[HSE06 on r²SCAN geometries] indium gallium oxide (amorphous, 2 In per 1 Ga), Ga atom (bonded to 4 O at 1.83 to 1.95 Å), pristine, quenched model 7 (remark: such values missed their lab check; a learned potential made the glass): ⁷¹Ga quadrupolar coupling constant C_Q = 28.0 MHz
[r2SCAN] amorphous indium gallium zinc oxide with an atomic ratio of In:Ga:Zn = 10:1:1, O atom (bonded to 3 In at 2.01 to 2.11 Å), pristine, quenched model 7 (remark: such values missed their lab check; a learned potential made the glass): ¹⁷O NMR quadrupolar coupling parameter C_Q = -2.08 MHz, electric field gradient asymmetry parameter = 0.71
[r²SCAN+rVV10] LaCl₃(10-10) slab, reaction La* + 3 Cl* + 2 H2O(g) → La vacancy + LaCl(OH)2(g) + 2 HCl(g) at a top La atom (originally bonded to 8 Cl), cell area 1.96 nm² (remark: this method missed its lab check on which materials etch): energy of the overall reaction per atom removed = 6.15 eV
[r2SCAN] zirconium orthosilicate (space group I4₁/amd, no. 141), erbium atom occupying a silicon lattice site (Er_{Si}) (remark: this charge state isn't settled): shortest Er–O bond length, q = +3 = 2.00 angstrom, Δr(Er) from the lattice site, q = +3 = 1.58 angstrom, shortest Er–O bond length, q = +2 = 2.02 angstrom, Δr(Er) from the lattice site, q = +2 = 1.39 angstrom, shortest Er–O bond length, q = 0 = 2.00 angstrom, Δr(Er) from the lattice site, q = 0 = 0.57 angstrom
[r2SCAN] indium gallium oxide (amorphous, 3 In per 1 Ga), In atom (bonded to 6 O at 2.04 to 2.33 Å), pristine, quenched model 6 (remark: such values missed their lab check, which had only other elements; a learned potential made the glass; the sign means little, as η is near 1): nuclear quadrupole interaction constant C_Q(¹¹⁵In) = 240 MHz, electric field gradient asymmetry parameter = 0.96
[TASK] interstitial C near the interface of amorphous Al2O3 on amorphous InGaZn4O7, 1.3 Å into the amorphous Al2O3 from interface 2, bonded to 2 O + 1 Zn at charge +2, bonded to 1 Al + 1 In + 2 O at charge 0 (remark: one site in one model; includes a wider rearrangement of the stack; not converged with the cell's size; its depth differs with its charge; the same calculation in HSE06 missed its lab check): effective U for charge state +1 = -0.64 eV
[rev-vdW-DF2] bare (10-10) surface of GaN, ordered monolayer of the phosphonic acid C11H25O4P (R-PO(OH)2 → RPO3H* + H*, R = 11-hydroxyundecyl, H* on a surface anion), areal density 3.04 nm⁻², 1-molecule supercell (remark: this kind of calculation missed its lab check; protons moved, so the layer isn't quite the equation's product): monolayer thickness d between the uppermost atoms of the uncoated substrate and of the molecules, neglecting H = 11.1 angstrom
[transition-state theory on rev-vdW-DF2//r²SCAN+rVV10] α-cristobalite SiO₂(101) surface with 4.9 single silanol groups/nm², reaction O-AlMeCl* + H → O-AlCl* + CH4 (ligand's removal by a hydrogen atom; following O-H* + AlMe2Cl → O-AlMeCl* + CH4; the grafted Al is bonded to one O and one OH of the surface), simulation cell of area 1.63 nm² (remark: not checked against measurements): log10 of the reaction rate per free site (s⁻¹) from the gas phase at 1 Torr and 100 °C = -4.2, log10 of the reaction rate per free site (s⁻¹) from the gas phase at 1 Torr and 200 °C = -2.2, log10 of the reaction rate per free site (s⁻¹) from the gas phase at 1 Torr and 300 °C = -0.9, log10 of the reaction rate per free site (s⁻¹) from the gas phase at 1 Torr and 400 °C = 0.0
[RPBE on rescaled r²SCAN geometries] vanadium aluminium carbide (space group P6₃/mmc, no. 194), one Cl atom captured by the V monovacancy, Cl coordinated by 3 V, one Al displaced from its lattice site onto the V sublattice, vacancy formation energy included, Cl from HCl releasing H₂, elemental V reference (remark: not checked against measurements): solution energy without ZPE correction = 4.40 eV, dissolution energy with r2SCAN zero-point correction = 4.40 eV
[PBEsol] Ag at the coincidence interface of Mo(110) with Ti(0001), one solute atom per 1.05 nm², matched at 15:14 surface cells, rotated by 0.4°, Ti strained by 1.4% and -0.6% (remark: not checked against measurements; an idealized interface, with no sites tried inside the Ti; the partner has distorted; a lower, rearranged form isn't counted): minimum segregation energy over all sites, relative to a substitutional site in bulk Mo (negative if bound) = -0.70 eV
[HSE06] aluminium nitride, lithium-oxygen pair (Li_{Al}–O_{N}), charge 0, spin 1/2, about Cs symmetry, nucleus: O with 3 Al at 1.86 to 1.88 Å and 1 Li at 2.03 Å, part of the defect, 3.42 Å from the atom with the most spin: ¹⁷O Fermi contact term = -0.11 MHz, A_dip(¹⁷O) (A∥ = A_iso + 2A_dip) = -0.64 MHz, nuclear quadrupole coupling constant of ¹⁷O = 2.51 MHz, asymmetry parameter η = 0.00, spin-up minus spin-down electron count in the atom's Voronoi cell = 0.002 electrons, N_p↑ − N_p↓ in the atom's PAW sphere = 0.002 electrons
[RPBE on rescaled r²SCAN geometries] MoN (space group Pnma), B trapped at a vacancy of Mo, B next to 3 N, including the vacancy's formation, B taken from α-rhombohedral B, removed Mo referred to the pure element (remark: not checked against measurements; the defect's cell may have distorted, which slightly raises its energy): solution energy without ZPE correction = 1.48 eV
[HSE06-D3(BJ)//r²SCAN+rVV10] otherwise clean InAs(110), reaction CH3* + H* → CH4(g) (recombinative desorption) at two top atoms that face each other across a trough (In-CH3 and As-H), 1.57 nm² cell (remark: not checked against measurements): ΔE_rxn (separated products) = -0.77 eV, reaction energy with products still adsorbed = -1.01 eV, product desorption energy = 0.24 eV
[RPBE on rescaled PBEsol geometries] copper (space group Fm-3m, no. 225), foreign Ga atom on the (100) crystal face, non-reconstructed (9 -1 1) slab, steps ∥ [011], 11.4 Å terraces, 7.6 Å of step per Ga atom (remark: the same calculation in r2SCAN+rVV10 missed its lab check; the binding is too near zero to tell its sign): step binding energy (most stable step site vs. most stable terrace site, positive if the step is favored) = 0.05 eV, change in step formation energy per unit length when Ga moves from a terrace site to a step site = -6 meV/Å, log₁₀(θ_step/θ_terrace) for the most favorable step and terrace sites in the dilute Boltzmann limit at 25 °C = 0.8, log₁₀(θ_step/θ_terrace) for the most favorable step and terrace sites in the dilute Boltzmann limit at 200 °C = 0.5, log₁₀(θ_step/θ_terrace) for the most favorable step and terrace sites in the dilute Boltzmann limit at 400 °C = 0.4
[r²SCAN+SOC + Boltzmann transport] CaAg₂ intermetallic (space group Imma, no. 74) (remark: the same calculation in r2SCAN missed its lab check): phonon-limited electrical resistivity along a at 673 K = 13.6 μΩ cm, electrical resistivity due to phonon scattering at 673 K, current along b = 24.9 μΩ cm, electrical resistivity due to phonon scattering at 673 K, current along c = 19.4 μΩ cm, phonon-limited electrical resistivity at 673 K, averaged over directions = 18.1 μΩ cm
[r²SCAN+rVV10 on rev-vdW-DF2 geometries] clean Ta(110) single-crystal surface, ordered monolayer of the thiol C11H25NS (R-SH → RS* + ½ H2, R = 11-aminoundecyl) (remark: not checked against measurements; a small difference, which magnifies errors): ΔE_rxn per additional molecule for a coverage change from 3.72 to 4.35 nm⁻² (exothermic if negative) = -3.4 eV, ΔE_rxn per additional molecule for a coverage change from 4.35 to 5.21 nm⁻² (exothermic if negative) = -3.4 eV